We ran optB88-vdW//rev-vdW-DF2 on Al(Me-amd) adsorbed on Al/Cu-terminated η2-CuAl(001) (axes b < c < a) (Me-amd: N,N'-dimethylacetamidinate) (remark: the same calculation in rev-vdW-DF2 missed its lab check) and found that its formation energy taking Al(s), CH4(g), NH3(g) and H2(g) as the reference states is 2.30 eV.

We ran optB88-vdW//rev-vdW-DF2 on CH2CH(CH)O/Ir(100) (remark: the same calculation in rev-vdW-DF2 missed its lab check) and found that its ΔEf (vs. CH4(g), H2O(g), H2(g)) is 2.37 eV.

We ran RPBE//rev-vdW-DF2 on NH2NH* on N(CH3)2-precovered Mo(110), 4.5 N(CH3)2 nm⁻² (1.12 nm² cell) (remark: the same calculation in rev-vdW-DF2 missed its lab check on clean surfaces; the layer rearranges into a higher form than its reference, and a lower one may exist) and found that its formation energy (reference species: NH3(g), H2(g)) is 1.53 eV and its change in E_ads with respect to the pristine surface (positive = less strongly bound) is 0.97 eV.